Ru3RhCo6 in P3m1 | DFT (PBEsol) (remark: doubtful) | enthalpy of formation 0.11 eV per atom
TiMn2Te6 in P-3m1 | HSE06 hybrid DFT | electronic density of states near the Fermi level (within about 0.2 eV) 0.334 states/eV per atom | spin polarization around the Fermi energy 65.07 % | maximum atom-resolved spin moment 3.862 μB